DFT results

When trigonal cadmium metaarsenate (CdAs2O6) in P321 is calculated with HISS, the calculated band gap by HISS is 3.35 eV and the calculated excess of the least direct gap over the band gap by HISS is 0.10 eV.